Formula; Symmetry; Case; Functional; Remark; Result; lab value
Sn2GeSi; Cm; -; PBE; -; theoretical band gap 0.00 eV; -
cubic TlI; -; -; PBEsol; -; average high-frequency dielectric constant 7.693; TlI (Cmcm): electronic permittivity 7.7 (square of refractive index, labelled sodium D line)
Ni₂LuSi₂; I4/mmm; constrained to the ScNi₂Si₂ lattice; PBEsol; -; "mean distance to the closest neighbouring atom 2.379 Å; average nearest-neighbor distance at the 16-coordinate Lu site 2.975 Å"; -
LaAu₃SiAl; P2/m; -; PET-OMat-S (machine-learned potential); -; "arithmetic mean of the Voigt and Reuss shear moduli 38.23 GPa; Hill-averaged Young's modulus 101.5 GPa; isotropic Poisson ratio (VRH) 0.328; speed of sound (longitudinal, polycrystalline) 3.695 km s⁻¹; aggregate shear-wave velocity VS 1.870 km s⁻¹; Debye temperature (elastic) 230.4 K"; -
ZrHfCo₄Si₄; C2/m; (001) biaxial strain, ε = -0.8%; PBEsol; -; cell volume per atom 13.0 Å^3/atom; -
B2 YRh; Pm-3m; -0.75% uniaxial strain along [001]; LDA; without LO-TO splitting; ω_max(Γ) 152 cm^-1; -
GaYN₂; R3̄m; -; PBE; without LO-TO splitting; ω_max(Γ) 568 cm^-1; -
In₄CuAg; I422; -3% equibiaxial strain in (110), other strain components zero; PBEsol; -; "density of electronic states g(E) within roughly 0.2 eV on either side of the Fermi level 0.345 states/eV per atom; half-trace of the in-plane stress tensor (compression negative) -5.735 GPa"; -
antifluorite Li2S; Fm-3m; +2% biaxial strain in the (001) plane, other dimensions held; PBEsol; -; "energy difference ΔE with respect to the unstrained lattice 3.860 meV per atom; half-trace of the in-plane stress tensor (compression negative) 1.970 GPa"; -
AlGa₇As₆Sb₂; Pm; -; GFN1-xTB (tight binding); -; bulk modulus K 57 GPa; -
ScGe2SbS5; -; sheet; PBE; -; "cell parameter a 3.833 Å; mean distance to the closest neighbouring atom 2.646 Å; out-of-plane distance between the outermost atoms 12.48 Å; minimum first-shell distance around Sc 2.495 Å; longest Sc–X distance (X = first-shell neighbor) 2.788 Å"; -
CrCuBa₂F₈; Fmmm; +1.5% equibiaxial strain in (100), other strain components zero; PBE; -; "largest atomic spin magnetic moment 3.450 Bohr magnetons; energy difference ΔE with respect to the unstrained lattice 2.170 meV per atom; half-trace of the in-plane stress tensor (compression negative) 1.780 GPa"; -
WS₂; P6₃/mmc; (0001) biaxial strain, ε = -1.2%; GFN1-xTB (tight binding); -; "energy difference ΔE with respect to the unstrained lattice 3.772 meV per atom; half-trace of the in-plane stress tensor (compression negative) -3.010 GPa"; -
BiLi₆CsO₆; R3̄m; -; PBEsol; -; conduction-band effective mass 0.42 mₑ; -
ScB7P8; Pmm2; -; r²SCAN+D3(BJ); -; theoretical band gap 0.00 eV; -
Y₄PN₃; Pm3̄m; -; LDA; -; formation enthalpy -1.69 eV per atom; -